First-principles data

compound & space group & functional & remark & result \\
\hline
Ga2InTlSe4 & No. 97 & r²SCAN & - & magnetization M 0.00 μB per atom \\
P6_3/mmc LiNbO2(0001)/R-3c Ga2O3(0001) heterostructure & - & r2SCAN+rVV10 with HSE06 band edges & - & valence-band edge of LiNbO2 above that of Ga2O3 3.30 eV; conduction-band edge of LiNbO2 above that of Ga2O3 1.02 eV \\
ZnSe(001) contacted by Zr5Si3 & - & r2SCAN with HSE06 band edges & this method failed a lab check: a barrier's change between two contacts on one III–V crystal; this method failed a lab check: a barrier's change between two nitrides or other such compounds on Si or Ge & n-type Schottky barrier 0.857 eV; p-type Schottky barrier 1.43 eV \\
La4PS3 & I4/mmm & r²SCAN & - & V/N 26.1 A^3/atom \\
TiTaC2 & P4/mmm & r²SCAN & - & bulk modulus B 305 GPa \\
CdTe(110) contacted by Tl & - & r²SCAN & - & interfacial energy γ 0.114 J m-2 \\
P-3m1 MgI2(01-11)/I4/mmm Ca4P2O(110) heterostructure & - & r2SCAN+rVV10 with HSE06 band edges & - & valence-band edge of MgI2 above that of Ca4P2O -2.55 eV; conduction-band edge of MgI2 above that of Ca4P2O -0.450 eV \\
Im-3m Nb(110)/I4_1/amd ThSiO4(110) interface & - & r2SCAN+rVV10 & this method failed a lab check: work of separation & work of separation (WoS) 1.71 J m-2 \\
P6/mmm NbB2(0001)/Fm-3m TaN(100) interface & - & r2SCAN+rVV10 & - & work of separation (WoS) 3.95 J m-2; shortest distance across the interface 2.18 angstrom; Φ(NbB2) − Φ(TaN) 1.59 eV \\
Im-3m Nb(100)/Pnna GeAsSe(001) interface & - & r2SCAN+rVV10 & - & shortest distance across the interface 2.48 angstrom; interface dipole Δ -1.08 eV \\
junction between Si0.71875Ge0.28125 and Si0.8125Ge0.1875 grown on Si(001) & - & HSE06+SOC & - & conduction-band edge of Si0.8125Ge0.1875 above that of Si0.71875Ge0.28125 -0.0327 eV; valence-band edge of Si0.71875Ge0.28125 above that of Si0.8125Ge0.1875 0.0984 eV; computed Eg(Si0.71875Ge0.28125) 0.915 eV; computed Eg(Si0.8125Ge0.1875) 0.980 eV \\
amorphous Hf0.8Ba0.2O1.8/GaN insulator-semiconductor interface & - & r2SCAN with hybrid band edges & a learned potential made the glass & ΔEv (hole barrier) 1.06 eV \\